First-principles data

Ag2SrSnCl6 (R3, no. 146)
functional: r²SCAN
static permittivity: 13

ordered Mg0.5Hg0.5O (R-3m, no. 166), +2.4% uniaxial strain along [0001], other dimensions held
functional: DD-RSH-CAM
calculated band gap: 3.8 eV

La2NiZnC (P4/mmm, no. 123)
functional: PET-OMat-S (machine-learned potential)
shear modulus (Hill average): 36.15 GPa
Young's modulus (Hill average): 94.26 GPa
elastic constant C11: 143.9 GPa
elastic constant C12: 41.46 GPa
elastic constant C13: 33.72 GPa
elastic constant C33: 224.7 GPa

NbInSn (Cmcm), on the lattice of ZrInSn
functional: r²SCAN
lowest optical phonon at the zone centre (negative if imaginary): 49.92 cm⁻¹